* regular bond between Al and O near the interface of amorphous Al2O3 on (001) SnO, 0.4 Å into the amorphous Al2O3 from interface 1, total charge 0, reaction: Al-O + HF → Al-F + H-O: RPBE (remark: one path at one site in one model; the bonds that change differ from those named; an end point may not be fully relaxed; may include a change elsewhere in the stack; the path dips below its start; not checked against measurements) energy of the initial state relative to the neutral site alone and HF in the gas 1.04 eV